Calculated properties

| Crystal | Space group | System | Functional | Remark | Result |
|---|---|---|---|---|---|
| SnGeSi2O8 | P1, no. 1 | - | PW91 | - | volume per atom 14.9 Å³ per atom |
| spinel MnGa2O4 | - | - | vdW-DF-cx | - | conduction-band effective mass 0.27 m_0 |
| Sn3GeO8 | Pmmm, no. 47 | -0.5% (001) biaxial strain | PET-OMat-S (machine-learned potential) | - | energy difference ΔE with respect to the unstrained lattice 0.982 meV/atom; ⟨σ∥⟩ (tension positive) -2.617 GPa |
| NbVCo6 | R3m, no. 160 | - | PBE | - | maximum local spin moment 0.010 μB |
| Zr2WMoN4 | Cm, no. 8 | -1% (001) biaxial strain | r²SCAN | - | density of states N(E) averaged over approximately EF ± 0.2 eV 0.304 states/eV per atom; energy difference ΔE with respect to the unstrained lattice 4.773 meV/atom; ⟨σ∥⟩ (tension positive) -6.683 GPa |
| BaCaTi2O6 | Pm | - | rigid-ion Morse (force field) | doubtful | volume per atom 12.1 Å³ per atom |
| NbW2Mo | Pmmm, no. 47 | -1.5% biaxial (001) strain at constant perpendicular cell length | PBE | - | density of states N(E) averaged over approximately EF ± 0.2 eV 0.427 states/eV per atom; average band velocity magnitude at EF 7.646 10⁵ m/s; ⟨σ∥⟩ (tension positive) -9.688 GPa |
| SbVAs2Cl2 | P-6m2 | on the lattice of SbVAs2Br2 | PBE+D3(BJ) | - | nearest-neighbor distance averaged over all atoms 2.690 Å; ⟨d⟩ from the Cl site to its 3 NNs 2.915 Å |
| InGaN2 | P3m1, no. 156 | - | PBE | doubtful: the gap is so narrow that the bands may be inverted | conduction-band effective mass 0.05 m_0 |
| KCrAs2O7 | C2, no. 5 | - | r²SCAN | - | maximum local spin moment 2.852 μB |
| Ni5Zn4Si | P4/mmm, no. 123 | - | revTPSS | doubtful: it includes the strain energy of another functional's geometry | formation energy per atom -0.35 eV atom⁻¹ |
| In4Ga3AlN8 | P3m1, no. 156 | - | PBEsol | - | volume per atom 13.3 Å³ per atom |
| In2GaAlSb4 | P1, no. 1 | - | PET-OMat-S (machine-learned potential) | - | formation energy per atom -0.12 eV atom⁻¹ |
| TaInS2 | P-6m2, no. 187 | - | MACE-MPA-0 (machine-learned potential) | - | formation energy per atom -0.88 eV atom⁻¹ |
| cubic antiperovskite Ca3GeO | - | - | PET-MAD-S 1.6 (machine-learned potential) | - | frequency of the lowest Γ-point optical mode (negative values denote imaginary frequencies) 118.2 cm^-1 |
| Hf4CN3 | C2/m | started as C2/m (form 2) | r²SCAN | - | volume per atom 11.7 Å³ per atom |
| HfSSe | - | atomically thin sheet | HSE03 | doubtful: the result may owe much to the strain of another method's geometry | calculated direct band gap 1.278 eV |
| PbZnSnSe4 | I-4, no. 82 | +2% [001] uniaxial strain | r²SCAN | - | energy difference ΔE with respect to the unstrained lattice 1.006 meV/atom; uniaxial stress (tension positive) 0.523 GPa |
| CsRbAgAuCl6 | F-43m, no. 216 | - | TPSS | - | density of states N(E) averaged over approximately EF ± 0.2 eV 0.246 states/eV per atom |
| TaTiMoP3 | P3m1, no. 156 | - | PBEsol | - | formation energy per atom -0.97 eV atom⁻¹ |
| CaB2PtO6 | R-3, no. 148 | +1.5% (10-10) biaxial strain | PBE | - | unit-cell parameter c 16.46 Å; mass density 5.239 g/cm^3; nearest-neighbor distance averaged over all atoms 1.554 Å; min. Ca–1NN distance 2.398 Å; maximum distance from Ca to its first-shell neighbors 2.419 Å; strain along the (10-10) plane normal -1.131 % |
| NiCu8Sb3 | I-4m2, no. 119 | -0.5% [001] uniaxial strain | PBEsol | - | density of states N(E) averaged over approximately EF ± 0.4 eV 0.372 states/eV per atom; energy difference ΔE with respect to the unstrained lattice 0.155 meV/atom; uniaxial stress (tension positive) -0.520 GPa |
| TiSSe | P-3m1 | on the lattice of SnSSe | PBE+D3(BJ) | - | nearest-neighbor distance averaged over all atoms 2.560 Å; ⟨d⟩ from the Ti site to its 6 NNs 2.560 Å |
| Sr2SnTiO6 | Fm-3m, no. 225 | - | B3LYP | - | calculated direct band gap 5.011 eV |
| TiSe2 | - | atomically thin sheet | r²SCAN | without LO-TO splitting | ω_max(Γ) 313 cm^-1 |
| GeSi2N4 | Cc, no. 9 | - | PET-OMAD-S (machine-learned potential) | - | formation energy per atom -0.82 eV atom⁻¹ |
| high quartz (SiO2) | - | +1.6% biaxial (10-10) strain at constant perpendicular cell length | Tersoff (force field) | - | energy difference ΔE with respect to the unstrained lattice 5.806 meV/atom; ⟨σ∥⟩ (tension positive) 3.964 GPa |
| bcc Au | - | - | PBE | - | average band velocity magnitude at EF 13.80 10⁵ m/s; elastic modulus C11 128.4 GPa; elastic modulus C12 137.8 GPa; elastic modulus C44 55.01 GPa |
| Sc2AlN3 | Immm, no. 71 | +3% (001) biaxial strain | PBEsol | - | volume per atom 10.8 Å³ per atom |
| Al2B3N5 | Cm, no. 8 | -3% (001) biaxial strain | PBE | - | unit-cell edge length a 5.607 Å; b-axis lattice constant 2.591 Å; unit-cell parameter c 11.70 Å; mass density 3.057 g/cm^3; nearest-neighbor distance averaged over all atoms 1.545 Å; min. N–1NN distance 1.463 Å |
| SrAuAs | P63/mmc, no. 194 | +3% (10-10) biaxial strain | PBE | - | energy difference ΔE with respect to the unstrained lattice 13.39 meV/atom; ⟨σ∥⟩ (tension positive) 2.719 GPa |
| Cs2PdCl4 | P4/mmm, no. 123 | lattice fixed to that of Tl2PdCl4 | PBE | - | nearest-neighbor distance averaged over all atoms 2.620 Å; ⟨d⟩ from the Cs site to its 8 NNs 3.356 Å |